{"formula": "SnSi₃C₂Ge₂", "sg": "Pm", "xc": "BEEF-vdW", "DOS near E_F (about ±0.4 eV) [states/eV per atom]": 0.072}